Calculated properties

PBEsol on HSE06 geometries run on C (Fd-3m), Ni on C's site, charge +1, spin 1/2, about C2v symmetry, nucleus: Ni with 4 C at 1.75 to 1.78 Å, part of the defect and with the most spin (remark: transition-metal guests' couplings missed their lab check; the orbital term is left out, and may be large) finished: ⁶¹Ni anisotropic hyperfine coupling (A_∥ − A_iso)/2 = -45.2 MHz
PBEsol on HSE06 geometries run on tetragonal SrTiO3, nickel atom occupying a titanium lattice site (Ni_Ti), charge -2, spin 1, about C4h symmetry, nucleus: Ni with 6 O at 2.04 Å, part of the defect and with the most spin (remark: transition-metal guests' couplings missed their lab check; some of the distortion may be the host's own; the orbital term is left out, and may be large) finished: ⁶¹Ni anisotropic hyperfine coupling (A_∥ − A_iso)/2 = -0.07 MHz
r2SCAN on HSE06 geometries run on rutile TiO2, nickel atom occupying a titanium lattice site (Ni_Ti), charge +2, spin 1, about Cs symmetry, nucleus: Ni with 6 O at 1.85 to 1.87 Å, part of the defect, 1.86 Å from the atom with the most spin (remark: transition-metal guests' couplings missed their lab check; a lower, rearranged state exists; the ground state is unsure; the orbital term is left out, and may be large) finished: ⁶¹Ni anisotropic hyperfine coupling (A_∥ − A_iso)/2 = -2.54 MHz
DD-PBE0 on HSE06 geometries run on cubic Y2O3 (Ia-3), Ni on Y's site, charge 0, spin 1/2, on the Y site with 6 O at a mean 2.28 Å, about Ci symmetry, nucleus: Ni with 4 O at 2.00 Å, part of the defect and with the most spin (remark: transition-metal guests' couplings missed their lab check; the orbital term is left out, and may be large) finished: ⁶¹Ni anisotropic hyperfine coupling (A_∥ − A_iso)/2 = -57.6 MHz